{"formula": "bilayer WSSe with the S–S interface (Se–W–S/S–W–Se) and AbA BcB stacking", "case": "vertical pressure Pz = 8 GPa, site labels in bottom-up order, uppercase anions", "xc": "HSE06 on r2SCAN+rVV10 geometries", "remark": "not checked against measurements", "calculated band gap [eV]": 1.01}
{"formula": "anatase TiO₂ co-doped with 4 Zn and 8 Ta on Ti sites per 12 formula units", "case": "space group P1̄, lowest-energy configuration sampled, fully relaxed at zero pressure", "xc": "DD-PBE0 on r2SCAN+rVV10 geometries", "remark": "not checked against measurements", "calculated band gap [eV]": 4.77}
{"formula": "lutetium-doped Hf₀.₅Zr₀.₅O₂ in the polar Pca2_1 phase, Lu on 6.25% of cation sites with compensating V_O on 1.56% of O sites", "case": "(111)-oriented film at +2% epitaxial strain, biaxial, one Hf₁₅Zr₁₅Lu₂O₆₃ special quasirandom structure, uniform switching in which polar layers become spacers and vice versa", "xc": "HSE06 on r2SCAN+rVV10 geometries", "calculated band gap (at the transition state) [eV]": 5.24}
{"formula": "polar orthorhombic (Pca21) Hf0.5Zr0.5O2 with Se on 6.25% of the anion sites", "case": "stress-free, one quasi-random Hf16Zr16O60Se4 cell, lowest unconstrained path found for polarization reversal in 32 formula units", "xc": "HSE06 on r2SCAN+rVV10 geometries", "calculated band gap (at the transition state) [eV]": 2.93}
{"formula": "Zn-doped rock-salt CaO (2 Zn replacing Ca in 16 formula units)", "case": "one quasi-random cell, stress-free, space group Fmm2", "xc": "HSE06 on r2SCAN+rVV10 geometries", "remark": "not checked against measurements", "calculated band gap [eV]": 5.27}
{"formula": "180° (110) wall between ferroelectric domains of Pca21 orthorhombic Hf₀.₇₅Zr₀.₂₅O₂", "case": "with the tetragonal pattern reversed and the polar layers in register, cations ordered with one Zr in each 12-atom cell", "xc": "HSE06 on r2SCAN+rVV10 geometries", "remark": "not checked against measurements", "calculated band gap (of a single domain, on the supercell's k-mesh) [eV]": 5.83, "calculated band gap (with the walls, on the supercell's k-mesh) [eV]": 5.85, "valence band edge relative to a single domain's [eV]": -0.02, "conduction band edge relative to a single domain's [eV]": 0.00}
{"formula": "8-formula-unit perovskite SrHfO₃ cell containing 2 Gd in place of Sr and 1 vacant Sr site", "case": "unstressed, most stable arrangement identified, Pm space group", "xc": "HSE06 on r2SCAN+rVV10 geometries", "remark": "not checked against measurements; 4f levels left out", "calculated band gap [eV]": 5.93}
{"formula": "rock salt Al0.67Sc0.33N with P on 2.08% of the anion sites", "case": "no applied stress, one SQS realization with cell contents Al₃₂Sc₁₆PN₄₇", "xc": "HSE06 on r2SCAN+rVV10 geometries", "remark": "this method missed its lab check", "calculated band gap (counting any defect levels) [eV]": 2.36}
{"formula": "polar o-phase (Pca21) ZrO₂ containing uncompensated O vacancies at a site concentration of 1.56%", "case": "Zr₃₂O₆₃ cell, energetically most favorable orientation of this phase when held to the polar phase's (001) plane at -2% equibiaxial strain", "xc": "HSE06 on r2SCAN+rVV10 geometries", "remark": "not checked against measurements", "calculated band gap (counting any defect levels) [eV]": 2.30}